DFT (r2SCAN) predicts that a (100)-oriented surface of BaCuGa3 (I4mm, No. 107) (8.8 Å thick film) has a mean distance to the nearest neighbour of 2.696 Å, a distance between the film's outermost nuclei of 6.900 Å and a shortest distance between two atoms of 2.496 Å.
DFT (PBEsol) gives a thin film exposing the (11-20) face of GaInTe (thickness ~8 Å, Y replacing the outermost In atoms) a mean distance to the nearest neighbour of 2.815 Å, a height between the outermost atoms of 7.334 Å and a distance from a replaced site to the nearest atom of the rest of the film of 2.857 Å.
DFT (PBEsol) gives a (010)-oriented surface of Ca2GaPt2Sn3 (Cm, No. 8) (10.9 Å thick film) a mean distance to the nearest neighbour of 2.727 Å, a distance between the film's outermost nuclei of 9.209 Å and a shortest distance between two atoms of 2.490 Å.
DFT (r2SCAN) predicts that the (10-10) surface of La2Ir (P-3m1) (14.6 Å film) has a mean distance to the nearest neighbour of 2.807 Å, a distance between the film's outermost nuclei of 12.80 Å and a shortest distance between two atoms of 2.720 Å.